Calculated properties

At the r²SCAN level, Al_Zn + H near the interface of amorphous Al₂O₃ on amorphous InGaZn₄O₇ (depth in a-InGaZn₄O₇ = 0.1 Å, relative to interface 1) (remark: one site in one model; the passivant doesn't stay bonded at the defect; its depth differs with its charge; not checked against measurements) shows a binding energy (positive if bound) relative to interstitial H 6.9 Å into the amorphous InGaZn₄O₇, Fermi level at the VBM of amorphous InGaZn₄O₇ of -0.32 eV, an EB, positive when bound, relative to interstitial H 6.9 Å deep in amorphous InGaZn₄O₇, EF at the centre of the amorphous InGaZn₄O₇ gap of -0.32 eV and an Eb (positive if bound) vs. interstitial H 6.9 Å into amorphous InGaZn₄O₇, EF at the conduction band minimum of amorphous InGaZn₄O₇ of -0.32 eV.